{"compound": "interstitial H in amorphous In2O3 (in cells of 150 atoms)", "system": "mean over samples", "method": "HSE06 + transition-state theory with r²SCAN prefactors", "remark": "a learned potential made the glass; the activation energy is too high, to judge by measurements on In-Ga-Zn oxides", "Arrhenius Ea of defect diffusivity D, charge +1, 100–400 °C [eV]": 1.27}